| Formula | Case | Method | Remark | Result |
|---|---|---|---|---|
| reaction Al(CH3CH(CH3)O)(N(CH3)2)* → Al(CH3CH(CH3)O)* + N(CH3)2* on Al-terminated Al3Ti(110) | - | RPBE//rev-vdW-DF2 | this method puts whole depositions too far uphill | reaction energy (each species adsorbed separately) 0.38 eV |
| a-InGaZnO₄ model prepared by cooling at 270 K/ps | O atom (bonded to 3 In and 1 Zn; 3.22 Å from the defect) at interstitial H (charge -1; as H on metal; nearest metals Zn at 1.7 Å, In at 1.8 Å, Ga at 2.5 Å, Zn at 3.3 Å and Zn at 3.3 Å) | HSE06 on r2SCAN geometries | such values missed their lab check; a learned potential made the glass; usually not the lowest form at this charge | quadrupole coupling C_Q of ¹⁷O -1.23 MHz |